When hexagonal MgBe₃O₄ (P6₃mc) is calculated with DFT (r2SCAN), the formation energy from the elements is -2.87 eV/atom. When cubic Co₂Be₁₁ (I4̄3m) (spin-orbit: if heavy) is calculated with phonons alone in r²SCAN, at 300 K, the intrinsic (phonon-limited) resistivity ρ at 300 K is 33.83 μΩ cm and the electron mean free path λ at 300 K (r2SCAN, with any SOC correction) is 4.8 nm. When tetragonal LiSnSb (P4/nmm) is calculated with DFT (r2SCAN), the volume per atom is 24.3 Å³ per atom. When triclinic Mg₂Cr₂VO₂(PO₄)₃ (P1) is calculated with r²SCAN+U (remark: the magnetic order is undecided), the maximum local moment m_max is 2.30 Bohr magnetons, the μ0M is 0.00 T and the energy of the lowest non-ferromagnetic order relative to the ferromagnetic state is -22 meV per magnetic atom.